{"compound": "Si(100)-(2×1), with one H on each dimer atom", "system": "etch step (*Si)2(*SiH)Si(OCH3) + HF(g) → (*Si)2SiF(OCH3) + *SiH2 (HF breaking the Si-Si dimer bond), 1.18 nm² cell", "method": "r²SCAN+rVV10", "remark": "this method missed its lab check on barriers", "ΔE‡ relative to the adsorbed reactants [eV]": 1.62, "energy of the transition state with respect to the infinitely separated reactants [eV]": 1.12, "reverse activation energy [eV]": 2.64}
{"compound": "amorphous SiO₂ slab terminated with OH at an areal density of 4.1 nm⁻²", "system": "etch step (*O)3SiF + HBr(g) → (*O)2SiBrF + *OH (HBr breaking the Si-O back bond), at the silicon atom that originally has one 1.56 Å Si-F bond and 1.61, 1.62 and 1.63 Å Si-O bonds, losing the 1.63 Å bond, 1.45 nm² per cell", "method": "RPBE//r²SCAN+rVV10", "remark": "r2SCAN+rVV10 missed its lab check on barriers; one patch of a glass that a learned potential made; one site of one small amorphous model; the surface is metastable, as it has a lower form", "ΔE‡ relative to the adsorbed reactants [eV]": 1.12, "energy of the transition state with respect to the infinitely separated reactants [eV]": 1.14, "reverse activation energy [eV]": 1.87}